First-principles data

- Hf3AlN [Cmcm], point defect Ag_Hf (14-fold site), 1 in 18: HSE06 (remark: doubtful: it includes the strain energy of another functional's geometry) energy of substitution 2.88 eV
- wurtzite-derived Mg2PN3, point defect Pd_Mg, 1 in 12: PBEsol energy of substitution 4.09 eV
- GaAl3As4 [R3m], Pb substituting for Al (site 4 of 6), 1 in 18: r²SCAN+rVV10 energy of substitution 2.28 eV
- Y2FePt3Si4 [C222], In substituting for Si (site 1 of 3), 1 in 12: MS-PBEl (remark: doubtful: it includes the strain energy of another functional's geometry) energy of substitution 1.14 eV
- NbVMo2B4 [Amm2], Al substituting for B (site 1 of 3), 1 in 12: HSE06 energy of substitution 3.09 eV
- Nb3Si2 [P4/mbm], point defect Rh_Si, 1 in 12: HSE06 energy of substitution 0.46 eV
- NbPt12Al3 [P4/mmm], point defect Si_Al (site 2 of 2), 1 in 6: HSE06 energy of substitution 1.36 eV
- LiMnO2 [Fddd], point defect Ag_Li, 1 in 8: HSE06 energy of substitution 4.86 eV